Simulation summary

compound & space group & case & lab value & functional & result \\
\hline
Ti$_{7}$Sn$_{3}$O$_{20}$ & No. 65 & - & - & DD-r2SCANH with spin-orbit coupling & offset of the lowest direct gap above the band gap computed with DD-r²SCANH 0.00 eV \\
PaP$_{2}$ (protactinium diphosphide) & No. 129 & - & - & r2SCAN meta-GGA & elastic shear modulus 67 GPa; Young modulus 172 GPa \\
TlPO4 & Cmcm & (111) surface & - & r2SCAN+rVV10 & γ$_{surf}$ 0.9 J/m2 \\
YScO$_{3}$ (yttrium scandate) & No. 62 & - & - & HSE06 hybrid DFT & V/N 12 Å³ per atom \\
Ba$_{4}$As$_{2}$Te & No. 122 & - & - & r2SCAN+rVV10 & ΔE$_{f}$ -1.6 eV/atom \\
SnGe$_{5}$ & No. 2 & - & - & r2SCAN+rVV10 & density ρ 5.46 g/cm³; formation energy with respect to competing phases 23 meV atom⁻¹; cohesive energy 3.94 eV/atom \\
ZrTe3 & P21/m & - & density 6970 kg/m³, or 6.97 g/cm³ & r2SCAN+D4 & density ρ 6.58 g/cm³; formation energy with respect to competing phases -10 meV atom⁻¹; DOS at E$_{F}$ 0.30 per eV per atom \\
Sr$_{2}$CuSF$_{3}$ & No. 129 & - & - & the study of doping limits (r2SCAN, against HSE06's band edges) & p-type pinning energy relative to the VBM -0.55 eV; n-type doping limit below the conduction band minimum 2.01 eV \\